Simulation summary

With PBEsol on r²SCAN geometries, we obtain for a single Sn atom inserted into an amorphous SiCN:H network with 39 at.% H (defect charge +1, EF at mid-gap, mean over cells (lowest-energy site in each)) (remark: not checked against measurements; the glass is a bond-switching model) a heat of solution relative to bulk Sn of 2.53 eV and a formation energy with μ_Sn set to the energy of an isolated Sn atom of -1.04 eV. With r²SCAN, we obtain for a substitutional Co impurity at the Sc site in Al3 Sc1 (Pm-3m) (remark: not checked against measurements) a defect formation energy of dissolved Co, chemical potentials fixed by bulk Co and bulk Sc of 2.59 eV. Calculations on Ag on Si's site in TiSi2 (Fddd) with RPBE on r²SCAN geometries (remark: not checked against measurements) yield a defect formation energy of dissolved Ag, chemical potentials fixed by bulk Ag and bulk Si of 2.24 eV. With r²SCAN on r²SCAN+rVV10 geometries, we obtain for one CH4 molecule in BPSG with an atomic ratio B:P:Si = 3:2:14 (modeled as Si28B6P4O75) (lowest-energy site in one cell, centered 2.93 Å from the nearest atom of the pristine glass, shortest contact H–O 2.55 Å) (remark: not checked against measurements; the glass is a bond-switching model) a solution energy E_sol (gas-phase reference, negative = bound) of -0.04 eV. With PBEsol on rescaled r²SCAN geometries, we obtain for F trapped at a vacancy of Co in CoAl (Pm-3m) (F next to 1 Co and 4 Al, including the vacancy's formation, F taken from F2 gas, removed Co referred to the pure element) (remark: not checked against measurements; run without spin, though r2SCAN would give the crystal moments) a solution energy without ZPE correction of -0.31 eV and an energy of solution corrected for zero-point vibrations using r2SCAN frequencies of -0.30 eV. With RPBE on r²SCAN geometries, we obtain for an excess Sn atom in non-crystalline TiN (seeded in the largest open-volume sites and relaxed, site-averaged) (remark: not checked against measurements; a learned potential made the glass; the glass settled further at some sites) a heat of solution relative to bulk Sn of 1.48 eV. Calculations on one CH4 molecule in porous organosilica glass (SiCOH) with Me/Si = 2/3 (simulation cell: Si27C18O45H54) (min.-energy site, 1 cell, d(center–nearest atom) = 2.82 Å in pristine glass, min. contact d(H···H) = 2.53 Å) with r²SCAN on r²SCAN+rVV10 geometries (remark: not checked against measurements; the glass is a bond-switching model) yield a solution energy E_sol (gas-phase reference, negative = bound) of -0.07 eV. With DD-PBE0 on r²SCAN geometries, we obtain for an extra In atom in OSG (SiCOH) with a CH3:Si ratio of 1:3 (defect charge +2, EF at mid-gap, mean over cells (lowest-energy site in each)) (remark: not checked against measurements; the glass is a bond-switching model) a formation energy with μ_In set to the energy of an isolated In atom of 1.11 eV. With r²SCAN, we obtain for O bound to the Al vacancy in Al1 C1 Ti2 (P6_3/mmc) (O coordination: 3 Ti, incl. E_f(V_Al) vs. elemental Al, O source: O2 gas) (remark: not checked against measurements) a solution energy without ZPE correction of -1.53 eV and a solution energy E_sol including zero-point energy of -1.50 eV. With RPBE on rescaled r²SCAN geometries, we obtain for the bound vacancy–fluorine pair in W (Im-3m) (F coordinated by 5 W, vacancy formation energy included, F from HF releasing H2) (remark: not checked against measurements) a solution energy without ZPE correction of 5.17 eV and an energy of solution corrected for zero-point vibrations using r2SCAN frequencies of 5.10 eV. With r²SCAN, we obtain for a substitutional Pt impurity at the Ta site in C1 Ta1 (Fm-3m) (element-rich limits at μi = μi(pure element) or where a vacancy formation energy reaches zero, other compounds neglected) (remark: not checked against measurements) a Pt impurity formation energy in the Ta-rich limit, referenced to bulk Pt of 4.53 eV and a Pt impurity formation energy in the C-rich limit, referenced to bulk Pt of 3.90 eV. With RPBE on r²SCAN geometries, we obtain for an excess Cu atom in non-crystalline Ti42Si8N50 (seeded in the largest open-volume sites and relaxed, site-averaged) (remark: not checked against measurements; a learned potential made the glass) a heat of solution relative to bulk Cu of 0.83 eV.